1. Li2Nb2OsIrGa2 (P-4m2, No. 115): r2SCAN quadrupole coupling size (Os) 102 MHz, highest NQR line (Os) 50.9 MHz, field gradient Vzz (Ir) -3.61 ×10²¹ V/m², field gradient's asymmetry (Ir) 0.00, quadrupole coupling size (Ir) 71.2 MHz, highest NQR line (Ir) 35.6 MHz
2. CuBr(100) (F-43m)/GaP(100) (F-43m), fit 2: r2SCAN+rVV10 (remark: not checked against measurements) conduction offset (film less substrate) 0.13 eV
3. MnSn2TeO8 (Cmmm, No. 65): r2SCAN+U energy above hull 50 meV/atom
4. CuP2 (P21/c, No. 14), r2SCAN-optimized structure: G₀W₀@HSE06 computed least direct gap 1.66 eV
5. BaPt2ZnSn (I-4m2, No. 119): r2SCAN field gradient Vzz (Pt) 15.7 ×10²¹ V/m², field gradient's asymmetry (Pt) 0.95
6. Sr4SbNTe (Cmcm): r2SCAN + spin-orbit coupling (remark: The undoped crystal's own electrons and holes change the coefficient by 10 μV/K or more up to 10¹⁹ per cm³ at 900 K, and the second set's often at heavier doping and lower temperature too. Those values hang on the gap, and on giving electrons and holes the same relaxation time. r2SCAN usually makes a gap too narrow. HSE06 gives these bands a gap of 1.09 eV) undoped conductivity over relaxation time (300 K) 1.6e-06 ×10¹⁸ per Ω m s
7. Pd3Au2Al2 (C2/m, No. 12): r2SCAN field gradient Vzz (Au) 14.8 ×10²¹ V/m², field gradient's asymmetry (Au) 0.79, quadrupole coupling size (Au) 195 MHz, highest NQR line (Au) 107 MHz
8. ZrCr2/F-terminated diamond(110) interface: r2SCAN interface energy -4.77 J/m²
9. 1L WSSe (S side down) contacted by 1T-TaSe2: r2SCAN+rVV10 change of vacuum level on adding the sheet -0.760 eV
10. SrOs2O8 (C2/m): r2SCAN+rVV10 field gradient Vzz (Os) 10.3 ×10²¹ V/m², field gradient's asymmetry (Os) 0.10
11. La2Pt2In (P4/mbm, No. 127): r2SCAN field gradient's asymmetry (La) 0.59, field gradient Vzz (Pt) 28.7 ×10²¹ V/m², field gradient's asymmetry (Pt) 0.51
12. Ga2O3 (Pbcn, No. 60), Ga_i defect, at the allowed chemical potentials that minimize its formation energy: r2SCAN with HSE06 band edges formation energy with Fermi level in mid gap 1.82 eV
13. C6H16AuBF4N4 (C2/c, No. 15): r2SCAN+rVV10 field gradient Vzz (Au) -96.8 ×10²¹ V/m², field gradient's asymmetry (Au) 0.07, quadrupole coupling size (Au) 1280 MHz, highest NQR line (Au) 641 MHz, field gradient Vzz (B) 0.02 ×10²¹ V/m²
14. Sr2IrAgN (P4/mmm, No. 123), 193Ir Mössbauer spectroscopy: r2SCAN quadrupole splitting (Ir) -8.27 mm/s, field gradient Vzz (Ir) -53.6 ×10²¹ V/m², field gradient's asymmetry (Ir) 0.00
15. LiCaN (Pnma, No. 62), hole-type charge carriers: HSE06 + spin-orbit coupling highest power factor over relaxation time (300 K) 18 ×10¹⁰ W/(m K² s), highest power factor over relaxation time (600 K) 37 ×10¹⁰ W/(m K² s), highest power factor over relaxation time (900 K) 42 ×10¹⁰ W/(m K² s)
16. cubic HfV2O7 (Pa-3, No. 205), Si_V defect, at the allowed chemical potentials that minimize its formation energy: r2SCAN with HSE06 band edges (remark: further charges may be stable) formation energy with Fermi level in mid gap 1.49 eV
17. a-O-Zn-Sn (20 at.% Zn and 20 at.% Sn, balance O), Mn_Sn defect, mean of the individual site values: HSE06 (remark: this method failed its lab check; a learned potential made the glass) transition level above valence band (0/-1) 1.43 eV, transition level below conduction band (0/-1) 1.07 eV
18. Fm-3m CaTe(100) on Cc Ga2S3(010): r2SCAN+rVV10 with HSE06 band edges valence offset (film less substrate) 1.77 eV, conduction offset (film less substrate) 0.82 eV
19. Y12Co6In (Im-3): r2SCAN magnon bandwidth 371 meV
20. Ag2HgGeSe2S2 (Fmm2, No. 42): HSE06 + spin-orbit coupling undoped Seebeck coefficient with scattering by density of states (600 K) -666 μV/K, undoped Seebeck coefficient with scattering by density of states (900 K) -426 μV/K
21. YCo9Si2 (I41/amd, No. 141): r2SCAN + spin-orbit coupling orbital moments (spins along c, Y) -0.013 μB, orbital moments (spins along c, Si) -0.001 μB, orbital moments (spins along a, Y) -0.011 μB, orbital moments (spins along a, Si) -0.003 μB
22. La6AuTe5 (C2/m), 197Au Mössbauer spectrum: r2SCAN+rVV10 quadrupole splitting (Au) -0.83 mm/s, field gradient Vzz (Au) -7.86 ×10²¹ V/m², field gradient's asymmetry (Au) 0.07
23. C6H4Cu2N4S2 (P21/c, No. 14): HSE06 + spin-orbit coupling undoped Seebeck coefficient (best conducting, 900 K) 638 μV/K, undoped Seebeck coefficient (second, 900 K) 1208 μV/K
24. Ba3Sr2Ag2 (C2/m, No. 12): r2SCAN states at Fermi level 0.88 per eV per atom, unenhanced Sommerfeld coefficient 14.56 mJ/(mol K²)